Simulation summary

Within MS-B86bl, Ba$_{2}$Os$_{3}$O$_{8}$ (space group No. 12) (remark: doubtful: it includes the strain energy of another functional's geometry) is found to have an enthalpy of formation of -1.24 eV per atom.

Within PBEsol, Ca$_{3}$GeSe$_{4}$ (space group No. 123) is found to have a V/N of 24.5 Å³/atom.